revTPSS run on Pt3PdGe2Si2 (Pm), at 4 GPa finished: N(E) within ~0.2 eV of EF = 0.252 states/eV per atom